GGA-PBEsol gives SiC2 [P-3m1, No. 164] a lowest optical phonon frequency at Γ (imaginary shown as negative) of 192.2 cm⁻¹. PBE+D3(BJ) gives PbSiP2 [R3m, No. 160] (-0.8% (0001) biaxial strain) a theoretical bandgap of 0.00 eV. GGA-PBE gives β-Ga2Se3 an electron band mass of 0.14 m₀. DFT-LDA predicts that AlNbTiC [P-3m1, No. 164] (+1.5% (0001) biaxial strain) has a mean density of states in a window of roughly ±0.2 eV centred on EF of 0.327 states/eV per atom. r²SCAN gives Zn3CdS2Se2 [P3m1, No. 156] (remark: without LO-TO splitting) a highest phonon wavenumber at q = 0 (without LO–TO splitting) of 322 cm⁻¹. PBE+D3(BJ) gives SnGeS4 [P2/m, No. 10] ([010], [001] shear strain component = +6.75%) an E_strained − E_unstrained of 15.42 meV/atom and a shear stress σs of 3.498 GPa. r²SCAN predicts that NiW [P4/mmm, No. 123] (-1.6% (001) biaxial strain) has a unit cell dimension a of 2.611 Å, a cell parameter along the c axis of 3.808 Å, a volumetric mass density of 15.51 g cm⁻³, an average nearest-neighbor distance of 2.611 Å, a shortest bond length from Ni to its first coordination sphere of 2.611 Å and a longest Ni–X distance (X = first-shell neighbor) of 2.652 Å. DFT-LDA predicts that CrKF3 [Pm-3m, No. 221] (pressurized to 6 GPa) has a theoretical bandgap of 0.00 eV. GGA-PBEsol predicts that CuNi2Co [C2/m, No. 12] (+1% (001) biaxial strain) has a magnetic moment per atom of 0.68 Bohr magnetons per atom. MEAM (force field) predicts that Ni3Co3Fe2 [P-4m2, No. 115] (remark: without LO-TO splitting) has a highest phonon wavenumber at q = 0 (without LO–TO splitting) of 301 cm⁻¹. SevenNet-l3i5 (machine-learned potential) gives B2 MoW a formation energy of -0.04 eV/atom. GGA-PBE gives Ni2RuPtSi4 [Pm, No. 6] (+0.8% (001) biaxial strain) a mean density of states in a window of roughly ±0.2 eV centred on EF of 0.311 states/eV per atom, an E_strained − E_unstrained of 1.492 meV/atom and a direction-averaged in-plane stress σip (positive for tension) of 2.207 GPa.